First-principles data

HSE06 ΔSCF on r2SCAN+rVV10 geometries predicts that a Ru atom (in a molecule with no bond to the surface; bonded to 7 C) of intact adsorbed tricarbonyl(2,3-dimethylbutadiene)ruthenium on a-Al2O3 (7.2 OH/nm²) (adsorbed at an areal density of 0.90/nm²) (remark: not checked against measurements; one small patch, and a learned potential made the glass; the surface is metastable, as it has a lower form; less sure for a transition metal in a compound) has a core-level Ru 3d5/2 binding-energy shift (relative to Ru bonded to 7 C in gaseous Ru(dmbd)(CO)3) of -0.20 eV.
r2SCAN ΔSCF on r2SCAN+rVV10 geometries gives a Ru atom (bonded to 6 C, and to 4 Ir of the surface) of intact adsorbed RuCp2 on bare Ir(111) (coverage 0.98 per nm²) (remark: not checked against measurements; partly dissociated, with a bond stretched by over 18%; at best metastable, as a reacted form is lower; less sure for a transition metal in a compound) a core-level Ru 3d5/2 binding-energy shift (relative to Ru bonded to 10 C in gaseous RuCp2, after adding the adsorbate-free surface's work function) of -0.27 eV, an initial-state part of the Ru 3d5/2 shift (relative to Ru bonded to 10 C in gaseous RuCp2, after adding the adsorbate-free surface's work function) of 2.81 eV and a final-state (screening) part of the Ru 3d5/2 shift (relative to Ru bonded to 10 C in gaseous RuCp2, after adding the adsorbate-free surface's work function) of -3.08 eV.